BaPb3Se4 in Cmmm / DD-RSH-CAM+SOC / calculated lowest direct bandgap 0.569 eV
CaLaCd2Si2 in Imm2 / MACE-MPA-0 (machine-learned potential) / ω_max(Γ) of the simulation cell 280.3 cm-1